{"formula": "AgNaSe", "sg": "Pnma, No. 62", "xc": "r2SCAN+rVV10", "E_f [eV atom⁻¹]": -0.7}
{"formula": "CaLiAs", "sg": "Pnma, No. 62", "xc": "r2SCAN+rVV10", "E_f [eV atom⁻¹]": -1.2}
{"formula": "NbSCl", "sg": "R3m", "xc": "vdW-DF-cx", "E_f [eV atom⁻¹]": -1.4}
{"formula": "OsRu3Si4", "sg": "R3, No. 146", "xc": "r²SCAN", "E_f [eV atom⁻¹]": -0.6}